{"compound": "orthorhombic barium titanate", "system": "neutral vacancy on the titanium sublattice (V_Ti), 30-atom cell, from the pure elements", "method": "DFT-PBE", "formation energy [eV]": 13.87}
{"compound": "NbInN2", "space_group": "P4/mmm, no. 123", "method": "PET-OMAD-S (machine-learned potential)", "volume [Å³/atom]": 11.6}
{"compound": "KTlCl2(10-10)", "space_group": "P-3m1, no. 164", "system": "11.2 Å film", "method": "DFT-PBEsol", "mean distance to the nearest neighbour [Å]": 3.023, "distance between the film's outermost nuclei [Å]": 9.334, "shortest distance between two atoms [Å]": 2.974}
{"compound": "ordered Sn0.75Si0.25O2", "space_group": "Immm, no. 71", "method": "MACE-MPA-0+D3(BJ) (machine-learned potential)", "transverse speed of sound in a polycrystal [km/s]": 3.750, "elastic Debye temperature [K]": 558.0}
{"compound": "Ge2SiC(11-20)", "space_group": "P3m1, no. 156", "system": "7.1 Å film", "method": "DFT-r2SCAN", "electron affinity [eV]": 4.54}
{"compound": "HfSbCl", "space_group": "P3m1, no. 156", "method": "PBE+D3(BJ)", "volume [Å³/atom]": 23.1}
{"compound": "InAlPAs(11-20)", "space_group": "R3m, no. 160", "system": "8.1 Å film", "method": "HSE06@PBE", "calculated smallest direct gap [eV]": 2.211}
{"compound": "ZrCuSiAs(100)", "space_group": "P4/nmm, no. 129", "system": "5.5 Å film", "method": "DFT-PBEsol", "surface energy [J/m2]": 1.91}
{"compound": "TiTaC(11-20)", "space_group": "P3m1, no. 156", "system": "6.1 Å film", "method": "DFT-PBEsol", "surface energy [J/m2]": 3.32}
{"compound": "B19 MoPt(001)", "system": "14.7 Å film", "method": "r²SCAN+rVV10", "work function [eV]": 5.26}
{"compound": "zincblende gallium arsenide(110)", "space_group": "F-43m, no. 216", "system": "12.1 Å film", "method": "DFT-r2SCAN", "ionization energy [eV]": 5.15, "measured": "ionisation energy 5.5 eV (zinc blende, single crystal, (110) face, cleaved in UHV)"}
{"compound": "GaTeCl", "space_group": "Pnnm, no. 58", "method": "GLLB-SC", "calculated smallest direct gap [eV]": 3.301}
{"compound": "Y3C2Br", "space_group": "P-3m1, no. 164", "method": "PET-OMat-S (machine-learned potential)", "elastic constant C44 [GPa]": 34.93, "Poisson's ratio (Hill average)": 0.239, "longitudinal speed of sound in a polycrystal [km/s]": 5.194, "transverse speed of sound in a polycrystal [km/s]": 3.042, "elastic Debye temperature [K]": 371.3}
{"compound": "HfTiSe2Te2", "space_group": "P2/m", "system": "I substituting for Se, 1 in 8", "method": "optB88-vdW", "density of states within about 0.4 eV of the Fermi level [states/eV per atom]": 0.343}
{"compound": "ordered Si0.5Ge2.5N4", "space_group": "Pm, no. 6", "system": "boron at the germanium position (B_Ge) (site 3 of 5), 1 in 10", "method": "PET-OMat-S+D3(BJ) (machine-learned potential)", "substitution energy [eV]": 0.11}
{"compound": "InPS4", "space_group": "I-4, no. 82", "system": "neutral sulfur interstitial (S_i), 30-atom cell, from the pure elements", "method": "PBEsol+D3(BJ)", "remark": "doubtful: it includes the strain energy of another functional's geometry", "formation energy [eV]": 0.21}